DFT results

Task: estimate the r2SCAN+rVV10 with HSE06 band edges result for Fm-3m TiN(100) on P4/nmm NdSF(001) (remark: this method failed a lab check: a barrier's change between two metals on one substrate; 4f levels left out).
Answer: n-SBH -0.42 eV and p-SBH 2.47 eV

Task: estimate the r2SCAN result for the Zr₂Cu/diamond(110) metal-semiconductor junction.
Answer: interface energy per unit area 2.68 J/m2

Q: What does r2SCAN with hybrid band edges give for a-La₀.₇Be₀.₃O₁.₃₅/4H-SiC (remark: a learned potential made the glass)?
A: The ΔE_v (barrier for holes) is 1.776 eV.

Task: estimate the r2SCAN with HSE06 band edges result for the HfMo₂/AlSb(001) metal-semiconductor junction (remark: this method failed its lab check).
Answer: n-SBH 0.89 eV and p-SBH 0.68 eV

Q: What does r2SCAN+rVV10 give for AgLaOS(001) on top of ZnGa₂O₄(100)?
A: The shortest nearest-neighbour distance across the interface is 2.28 Å and the interface dipole Δ is -0.58 eV.

Q: What does r2SCAN with HSE06 band edges give for a crystalline Ta₃Zr electrode on a-HfO₂, with 7 interfacial O atoms per nm² (remark: a learned potential made the glass; doubtful)?
A: The p-SBH is 4.301 eV.

Q: What does r2SCAN+rVV10 with HSE06 band edges give for a LuS(100)/cubic GeTe(100) Schottky contact (remark: this method failed a lab check: a barrier's change between two metals on one substrate)?
A: The n-SBH is -0.04 eV and the p-SBH is 0.32 eV.

Task: estimate the r2SCAN+rVV10 with HSE06 band edges result for a ZnSnP₂(110)/Sr₂Nb₂O₇(010) stack.
Answer: ΔE_v (ZnSnP₂ relative to Sr₂Nb₂O₇) 3.52 eV and ΔE_c (ZnSnP₂ relative to Sr₂Nb₂O₇) 1.19 eV

Q: What does r2SCAN give for chlorine at an interfacial interstitial position in the Er₃Si₅(0001)/Si(111) contact (0.65×10¹⁴ per cm²) (remark: another sort of site lies lower; an idealized interface; this method failed its lab check)?
A: The energy change on moving the impurity from bulk silicon to the interface is -3.22 eV, the segregation energy E_seg from the Er₃Si₅ interior is -0.08 eV and the n-SBH shift relative to the undoped interface is 0.01 eV.

Task: estimate the r2SCAN result for HfN(111)/GaN(0001) interface with Mg substituted for Ga (0.71×10¹⁴ per cm²) (remark: another sort of site lies lower; an idealized interface; this method failed its lab check on Si and Ge).
Answer: n-SBH shift relative to the undoped interface 0.22 eV

Q: What does r2SCAN with hybrid band edges give for a-Sc₀.₆Ga₀.₄O₁.₅/4H-SiC (remark: a learned potential made the glass; this method failed a lab check: barrier for electrons)?
A: The ΔE_c (barrier for electrons) is 0.122 eV.

Task: estimate the dielectric-dependent PBE0 result for a-MgO/3C-SiC (remark: a learned potential made the glass; this method failed its lab check).
Answer: theoretical band gap of the dielectric 5.660 eV

Task: estimate the r2SCAN+rVV10 result for hexagonal BN(0001) on top of ZrCoBi(110).
Answer: work of separation per unit area 0.39 J/m2, shortest nearest-neighbour distance across the interface 2.90 Å and interface dipole Δ -0.78 eV

Task: estimate the r2SCAN+rVV10 result for a CuAlSe₂(110)/AlAs(110) stack.
Answer: ΔE_v (CuAlSe₂ relative to AlAs) 0.21 eV

Q: What does r2SCAN+rVV10 give for bcc W(111) on top of Sn₂S₃(001) (remark: this method failed a lab check: work of separation)?
A: The work of separation per unit area is 2.46 J/m2.

Task: estimate the r2SCAN+rVV10 with HSE06 band edges result for I4/mmm Rb2HgO2(001) on P21/c Ca3WO6(001).
Answer: ΔE_v (Rb₂HgO₂ relative to Ca₃WO₆) -0.39 eV and ΔE_c (Rb₂HgO₂ relative to Ca₃WO₆) -1.61 eV

Task: estimate the r2SCAN+rVV10 with HSE06 band edges result for an YF₃(101)/GdNbO₄(010) stack (remark: 4f levels left out).
Answer: ΔE_v (YF₃ relative to GdNbO₄) -2.68 eV and ΔE_c (YF₃ relative to GdNbO₄) 2.44 eV

Task: estimate the r2SCAN with HSE06 band edges result for the Al/AlP(001) metal-semiconductor junction (remark: this method failed a lab check: a barrier's change between two contacts on one III–V crystal; this method failed a lab check: a barrier's change between two nitrides or other such compounds on Si or Ge).
Answer: n-SBH 0.70 eV and p-SBH 1.55 eV

Task: estimate the r2SCAN+rVV10 with HSE06 band edges result for a SnSe(010) [Cmcm]/BeO(10-10) stack.
Answer: ΔE_v (SnSe relative to BeO) 4.31 eV and ΔE_c (SnSe relative to BeO) -4.80 eV

Task: estimate the r2SCAN result for a crystalline Nb₃WC₄ electrode on a-ZrO₂, with 7 interfacial O atoms per nm² (remark: a learned potential made the glass; this method failed its lab check).
Answer: effective work function (EWF) 4.187 eV

Task: estimate the r2SCAN with HSE06 band edges result for largely disordered Pb3W on amorphous ZrO2 with 7 O/nm² between them (remark: a learned potential made the glass; doubtful).
Answer: p-SBH 3.485 eV

Q: What does r2SCAN+rVV10 with HSE06 band edges give for a Nb₂Se₃(10-1)/TaRuSb(110) Schottky contact (remark: this method failed a lab check: a barrier's change between two metals on one substrate)?
A: The n-SBH is 0.73 eV and the p-SBH is 0.52 eV.

Q: What does r2SCAN+rVV10 with HSE06 band edges give for a Cs₂HgO₂(001)/CaGa₂As₂(11-20) stack?
A: The ΔE_v (Cs₂HgO₂ relative to CaGa₂As₂) is -1.95 eV and the ΔE_c (Cs₂HgO₂ relative to CaGa₂As₂) is 1.05 eV.

Task: estimate the r2SCAN result for a crystalline Zr₃ScC₄ electrode on a-HfO₂ (remark: a learned potential made the glass; this method failed its lab check).
Answer: effective work function (EWF) 3.402 eV